DFT results

Formula & System & Theory & Remark & Result \\
\hline
polar orthorhombic (Pca21) HfO$_2$ with La on 6.25% of the cation sites and V on 6.25% of the cation sites & cell relaxed to zero stress, single Hf$_{28}$La$_2$V$_2$O$_{64}$ SQS, all units switched together via the tetragonal structure & PBEsol & not checked against measurements; the tetragonal structure is distorted & switching barrier 19.0 meV per formula unit; energy of the reversed state relative to the start, with the dopants left in place -3.4 meV per formula unit; spontaneous polarization (half the charge switched along c) 44.3 μC/cm² \\
Ca-Zr co-doped wurtzite AlN with 8.33% Ca and 8.33% Zr on the cation sites & (0001) film biaxially strained by 0%, one Al$_{40}$Ca$_4$Zr$_4$N$_{48}$ SQS, P reversal in 48 f.u., lowest path found, path unconstrained & r²SCAN+rVV10 & not checked against measurements & switching barrier 76.4 meV per formula unit \\
wurtzite AlN:Si with 6.25% cation-site substitution and 2.08% of cation sites vacant for charge compensation & (0001) film, -3% biaxial strain, Al$_{44}$Si$_3$N$_{48}$ SQS cell, homogeneous polarization switching via the h-BN-like structure & HSE06 on r²SCAN+rVV10 geometries & not checked against measurements & switching barrier 633.1 meV per formula unit \\
oxygen-deficient ferroelectric o-phase ZrO$_2$ (Pca2_1), uncompensated, O-site vacancy fraction 3.12% & (001) film, biaxial strain of -2%, Zr$_{32}$O$_{62}$ cell, homogeneous reversal via Pbcm in which oxygen passes through the cation planes & r2SCAN & not checked against measurements & switching barrier 115.5 meV per formula unit; energy of the reversed state relative to the start, with the dopants left in place 2.0 meV per formula unit; spontaneous polarization (half the charge switched along c) 64.5 μC/cm² \\
HfO$_2$:Y (Pca2₁, 6.25% cation-site substitution, 1.56% of O sites vacant for charge balance) & (001) thin film, in-plane biaxial strain +2%, one Hf$_{30}$Y$_2$O$_{63}$ quasirandom supercell, homogeneous ferroelectric switching along the polar/spacer layer-exchange path & r²SCAN+rVV10 & not checked against measurements; the path passes a structure below both polar states; probably an upper bound & switching barrier 20.6 meV per formula unit \\
Be-Ti co-doped wurtzite AlN with 16.7% Be and 16.7% Ti on the cation sites & 0 GPa, one Al$_{32}$Be$_8$Ti$_8$N$_{48}$ quasirandom supercell, spatially uniform +P to −P switching through P6_3/mmc & HSE06 on r²SCAN+rVV10 geometries & not checked against measurements & switching barrier 136.8 meV per formula unit \\
Li-Hf co-doped wurtzite GaN with 8.33% Li and 16.7% Hf on the cation sites & zero pressure, single Ga$_{36}$Hf$_8$Li$_4$N$_{48}$ SQS realization, lowest switching path found with all atoms free to move independently, 48 f.u. & LDA & not checked against measurements & switching barrier 81.5 meV per formula unit \\
Zn-Ti co-doped wurtzite AlN with 8.33% Zn and 8.33% Ti on the cation sites & (0001) film, -2% biaxial strain, Al$_{40}$Zn$_4$Ti$_4$N$_{48}$ SQS cell, homogeneous polarization switching via the h-BN-like structure & r²SCAN+rVV10 & not checked against measurements & switching barrier 511.2 meV per formula unit; energy of the reversed state relative to the start, with the dopants left in place 4.4 meV per formula unit; spontaneous polarization (half the charge switched along c) 140.8 μC/cm² \\